| crystal | system | theory | remark | result |
|---|---|---|---|---|
| amorphous InZnO_x (In/Zn = 1/3) | O atom (bonded to 1 In and 2 Zn; 2.94 Å from the defect) at an O vacancy with one H 3.9 Å away (charge -1; as H on metal; the missing O was bonded to 1 In and 3 Zn; the metals nearest to the vacant site are Zn at 1.5 Å, Zn at 1.7 Å, Zn at 1.8 Å, Zn at 2.6 Å and Zn at 2.9 Å) | HSE06 on r2SCAN geometries | such values missed their lab check; a learned potential made the glass; metals trap two of the electrons, and in HSE06 such forms are almost never as stable as charge +1 | nuclear quadrupole coupling constant C_Q of ¹⁷O 5.33 MHz |
| Cl-covered Si(001)-2×1 | reaction P(SiH3)3(g) + Cl* → P(SiH3)2* + SiH3Cl(g) (exchange with a surface group; the two bonds swap partners) at a surface Si atom, 2.36 nm² cell | RPBE//r2SCAN+rVV10 | not checked against measurements | E(pre-reaction complex) − E(surface) − E(gas-phase reactant) 0.21 eV; final-state energy with the by-product desorbed, referenced to the isolated reactants 0.70 eV; ΔE_rxn from separated reactants to products still adsorbed on the surface 2.25 eV |